Simulation summary

1. the aqueous cleavage of the Ge-O bond of Ge(OH)3-OSiH3 (a cluster model of SiGe's oxide) by H3PO4, 2 further explicit waters, etchant at 1 mol/L, associative path: ωB97M-V/SMD//B3LYP-D4 (remark: this method missed its lab check; in ωB97M-V/SMD it lies below a neighboring minimum, so is no barrier from that side) ΔG of TS2 vs. separated reactants (H transfer, 25 °C) 32.7 kJ mol⁻¹
2. hydrolysis of the Si–O bond in the SiO2 cluster model Si(OH)2F-OSi(OH)3 by H2O in aqueous solution, +2 explicit H2O, pure H2O, associative: ωB97M-V/SMD//B3LYP-D4 (remark: this method missed its lab check; in ωB97M-V/SMD it lies below a neighboring minimum, so is no barrier from that side) ΔG of TS2 vs. separated reactants (H transfer, 25 °C) 50.9 kJ mol⁻¹, relative Gibbs energy of the third transition state (hydrogen transfer, 25 °C, separated reactants = 0) 54.9 kJ mol⁻¹
3. Ta–O bond cleavage in TaO(OH)2-OTaO(OH)2 (Ta2O5 cluster model) by HF2⁻ and NH4⁺ in aqueous solution, explicit solvation by 3 extra waters, 1 molar etchant in preassociated form, bond from metal to entering group formed first: LC-ωPBE-D3(BJ)/SMD//B3LYP-D4 (remark: this method missed its lab check; the vibrations don't confirm a saddle; includes the metal's uptake of water; the metal may hold too few waters; forms with a further bridge, which can be much lower, were left out) Gibbs energy of the Ta–F bond-forming transition state (TS2) at 25 °C measured from the reactants at infinite separation -106.3 kJ mol⁻¹
4. breaking of the Y-O bond in a cluster model of Y2O3, YCl2(H2O)-OY(OH)2(H2O), on reaction with HF2⁻ in the aqueous phase, pathway with the entering group first bound to the metal, at 1 M etchant with 3 more explicit waters: r²SCAN-D4/SMD//B3LYP-D4 (remark: this method missed its lab check; includes the metal's uptake of water; the metal may hold too few waters; forms with a further bridge, which can be much lower, were left out) Gibbs energy of the Y–F bond-forming transition state (TS2) at 25 °C measured from the reactants at infinite separation -122.4 kJ mol⁻¹
5. Si–Br bond rupture by F⁻(aq) in the post-halogen-etch silicon model cluster Si(SiH3)3–Br, 2 added explicit waters, c(etchant) = 1 mol/L, along the associative path: PBE0-D3(BJ)/SMD//B3LYP-D4 (remark: this method missed its lab check; no saddle was found, so a constrained structure stands in for it) free energy of the second transition state (Si–Br bond breaking) relative to the isolated reactants at 25 °C -36.8 kJ mol⁻¹
6. the aqueous cleavage of the Sn-O bond of Sn(OH)3-OIn(OH)2(H2O) (a cluster model of an oxide of In, Ga, Zn or Sn, such as IGZO or ITO) by HCl, 3 further explicit waters, etchant at 1 mol/L, its parts already together, a path on which the metal first binds the new group: r²SCAN-D4/SMD//B3LYP-D4 (remark: this method missed its lab check; includes the metal's uptake of water; the metal may hold too few waters; forms with a further bridge, which can be much lower, were left out) free energy of the second transition state (Sn–O bond breaking) relative to the isolated reactants at 25 °C -100.4 kJ mol⁻¹, product-complex free energy at 25 °C, referenced to the free reactants -118.0 kJ mol⁻¹
7. aqueous cleavage of the Sn-O bond of Sn(CH3)2(OH)-OSn(OH)2CH3 (a cluster model of a tin-oxo resist) by F⁻, pathway with the entering group first bound to the metal, at 1 M etchant with 3 more explicit waters: ωB97M-V/C-PCM//B3LYP-D4 (remark: this method missed its lab check; no saddle was found, so a constrained structure stands in for it; includes the metal's uptake of water; the metal may hold too few waters; forms with a further bridge, which can be much lower, were left out) free energy of the second transition state (Sn–O bond breaking) relative to the isolated reactants at 25 °C 8.2 kJ mol⁻¹
8. hydrolysis of the Si–O bond in the SiO2 cluster model Si(OSiH3)(OH)2-OH by H2O in aqueous solution, +3 explicit H2O, pure H2O, associative: ωB97M-V/SMD//B3LYP-D4 (remark: this method missed its lab check; in ωB97M-V/SMD it lies below a neighboring minimum, so is no barrier from that side) free energy at 25 °C of the second activated complex (2 hydrogen transfers) relative to the sum of the individual reactant free energies 82.3 kJ mol⁻¹, relative free energy of TS3 (2 H transfers, 25 °C, isolated reactants = 0) 83.6 kJ mol⁻¹
9. the aqueous cleavage of the Si-Si bond of Si(SiH3)(OH)2-SiH3 (a cluster model of silicon) by OH⁻, 4 further explicit waters, etchant at 1 mol/L, associative path: PBE0-D3(BJ)/SMD//B3LYP-D4 (remark: this method missed its lab check; in ωB97M-V/SMD it lies below a neighboring minimum, so is no barrier from that side) relative Gibbs energy of TS2 (Si-Si cleavage, 25 °C, separated reactants = 0) 15.6 kJ mol⁻¹
10. the aqueous cleavage of the Si-Si bond of Si(SiH3)(OH)2-SiH3 (a cluster model of silicon) by HF, 6 further explicit waters, etchant at 1 mol/L, associative path: PBE0-D3(BJ)/SMD//B3LYP-D4 (remark: this method missed its lab check; no saddle was found, so a constrained structure stands in for it) relative Gibbs energy of TS2 (Si-Si cleavage, 25 °C, separated reactants = 0) 69.2 kJ mol⁻¹
11. the aqueous cleavage of the Ta-O bond of TaO(OH)2-OTaO(OH)2 (a cluster model of Ta2O5) by two HF, 3 further explicit waters, etchant at 1 mol/L, its parts already together, a path on which the metal first binds the new group: ωB97M-V/C-PCM//B3LYP-D4 (remark: this method missed its lab check; includes the metal's uptake of water; the metal may hold too few waters; forms with a further bridge, which can be much lower, were left out) ΔG_TS2 (Ta-F bond forming + H transfer, T = 25 °C, relative to the free reactants) -153.2 kJ mol⁻¹, Gibbs energy of the 2nd intermediate with respect to the infinitely separated reactants at 25 °C (bond retained, new group other than water coordinated to the metal) -228.9 kJ mol⁻¹
12. the aqueous cleavage of the Zn-O bond of Zn(OH)(H2O)2-OZn(OH)(H2O)2 (a cluster model of an oxide of In, Ga, Zn or Sn, such as IGZO or ITO) by oxalic acid, 3 further explicit waters, etchant at 1 mol/L, a path on which the metal first binds the new group: ωB97M-V/C-PCM//B3LYP-D4 (remark: this method missed its lab check; no saddle was found, so a constrained structure stands in for it; includes the metal's uptake of water; the metal may hold too few waters; forms with a further bridge, which can be much lower, were left out) Gibbs energy of the Zn–O bond-forming transition state (TS2) at 25 °C measured from the reactants at infinite separation -79.9 kJ mol⁻¹